Calculated properties

compound & space group & system & method & result \\
\hline
AlCr4Te8 & F-43m & - & r²SCAN & energy of formation -0.5 eV per atom \\
(301)-oriented CaBaSb$_{3}$ surface & #52 & - & r2SCAN+rVV10 & surface energy 0.5 J/m² \\
Sc4ZrN5 & Immm & - & LDA & density 5.16 g/cm³; energy above competing phases 4 meV/atom; states at Fermi level 0.14 per eV per atom \\
ScAu2Al & Fm-3m & - & r2SCAN+rVV10 & energy of formation -0.7 eV per atom \\
ReHf$_{2}$Li & #225 & - & r²SCAN & volume 18 Å³ per atom \\
RhW & #51 & - & r²SCAN & net moment 0.0 μB per atom \\
Y6MoO12 & R-3 & no spin & r²SCAN & volume 13 Å³ per atom \\
V$_{2}$Ba$_{3}$O$_{7}$ & #139 & - & HSE06 & volume 14 Å³ per atom \\